Compound, Symmetry, System, Functional, Remark, Result
amorphous InGaO_x (In/Ga = 1/1), -, "O atom (bonded to 2 In and 2 Ga; to 2 In and 1 Ga without the defect; 3.67 Å from the defect) at interstitial H (charge -1; as H on metal; nearest metals In at 1.8 Å, In at 2.2 Å, In at 2.5 Å, Ga at 3.0 Å and Ga at 3.2 Å)", HSE06 on r2SCAN geometries, such values missed their lab check; a learned potential made the glass; usually not the lowest form at this charge, C_Q (e²qQ/h) of ¹⁷O 3.22 MHz
cubic yttrium oxide, "Ia-3, cubic", "interstitial S, in the lowest form on its migration path", r2SCAN, not checked against measurements, "lowest principal value of the defect elastic dipole, q = +2, Fermi energy at the valence-band maximum (expansion positive) 7.6 eV; middle of the three eigenvalues of the elastic dipole P, charge state q = +2, Fermi level pinned at the VBM, P > 0 for expansion 17.2 eV; largest elastic dipole eigenvalue at charge +2, Fermi energy at the valence-band maximum (positive if the lattice expands) 18.6 eV"
the reaction CH3CH(CH3)OH* → CH3C(CH3)OH* + H* on Ru(0001) precovered with 1.3 hfac per nm², -, "1.59 nm² cell, hfac: hexafluoroacetylacetonate", harmonic transition-state theory on optB88-vdW//rev-vdW-DF2, "the same calculation in rev-vdW-DF2 missed its lab check on clean surfaces' barriers; any barrier to entering the layer is left out; may be too fast, as any rise to the separated fragments isn't counted", "log10(sr) at 300 °C, with sr the reactive sticking coefficient without blocking by the layer -0.1"
"O vacancy near the SiO2/GaN interface, polar faces of GaN", -, "1.2 Å into the amorphous SiO2 from interface 1, the Ga face, (0001), of GaN against SiO2", r2SCAN, one site in one model; shallow levels aren't counted, "q(EF = E_VBM), GaN 2 e; lowest-energy charge state with the Fermi level at the GaN CBM 0.00 e"
intermediate in the gas-phase formation of WOClF3 and Al(CH3)2F from WOF4 and Al(CH3)2Cl via ligand exchange, -, "singlet, with both the old and the new bonds", r2SCAN-D4//ωB97X-D3(BJ), not checked against measurements, relative enthalpy ΔH at 298 K (isolated reactants taken as zero) -102.8 kJ/mol
chd adsorbed on Mo(110) precovered with 2.3 acac per nm², -, "1.75 nm² cell, acac: acetylacetonate, chd: 1,3-cyclohexadiene", rev-vdW-DF2, this method missed its lab check on clean surfaces; the layer has a lower arrangement that the search missed, ΔE_ads (negative for stable adsorption) -1.51 eV
a-SiO2 with OH (reconstructed), -, "recoil ejection of Si from the surface, kick along the outward normal to the Si atom and not to its ligands, which has 4 Si-O bonds to the surface or its ligands and lies 2.57 Å below the highest atom, 1.45 nm² cell at 0 K", r2SCAN molecular dynamics, not checked against measurements; a learned potential made the glass, estimated outward kinetic energy of the ejected Si(OH) after a recoil of 29.8 eV 3.68 eV
4H-silicon carbide, "P63mc, hexagonal", "complex formed by a C interstitial and Ti replacing Si, 4H polytype, charge -1, Cs symmetry, local vibrational mode: the 2nd highest of 3, an asymmetric Si-C-Ti stretch", r2SCAN, may lie within the host's longitudinal optical band, harmonic frequency ω 1002 cm-1; harmonic vibrational wavenumber after ¹²C → ¹³C isotopic substitution of the defect's C 986 cm-1; wavenumber ν̃ in the harmonic approximation (C-13 replacing one C-12 atom 1.38 Å away from the defect's C) 990 cm-1
"amorphous multicomponent oxide with In, Ga and Zn cations in a mole ratio of 3:1:2", -, "O atom (bonded to 1 In, 1 Ga and 1 Zn; 2.03 Å from the defect) at interstitial H (charge +1; as a hydroxyl; nearest metals Zn at 2.5 Å, In at 2.5 Å, In at 2.8 Å, In at 2.9 Å and Ga at 2.9 Å)", r2SCAN, "not checked against measurements; a learned potential made the glass; without the cell's charged background, about 0.2 eV higher per unit of positive charge; with the core hole its sign may differ", "O 1s binding energy shift in the initial-state approximation, relative to the O mean in the pristine film -0.07 eV; initial-state O 1s core-level binding energy shift relative to the same atom in the defect-free structure 0.21 eV"
C_i near the Al2O3/4H-SiC(0001) interface, -, "4.4 Å into the amorphous Al2O3 from interface 2, the C face, (000-1), of 4H-SiC against Al2O3, bonded to 1 Al + 2 O at charge +2, bonded to 3 Al + 1 O at charge -2", HSE06, one site in one model, "total spin magnetisation in charge state +2 0.00 μ_B; d(C–O), shortest bond of the C atom, q = +2 1.256 Å; intrinsic atomic orbital charge, C atom, q = +2 0.31 e"
ZB indium phosphide, -, "complex formed by a vacancy on the In sublattice and Se replacing P, charge -1, spin 1/2, about Cs symmetry, nucleus: P with 3 In at 2.51 to 2.53 Å, 4.02 Å from the atom with the most spin, mean of 2 alike", HSE06, -, site spin magnetisation (Voronoi-cell integration) 0.021 electrons; s-orbital spin population in the atom's PAW sphere 0.003 electrons; local p-channel spin population (PAW-sphere projection) 0.010 electrons
cobalt disilicide, "Fm-3m, cubic", "P trapped at a vacancy of Si, P next to 4 Co and 6 Si, including the vacancy's formation, P taken from P2 gas, removed Si referred to the pure element", r2SCAN+rVV10 on rescaled r2SCAN geometries, not checked against measurements, solution energy E_sol excluding zero-point energy -1.13 eV; ZPE-corrected solution energy (ZPE from r2SCAN) -1.09 eV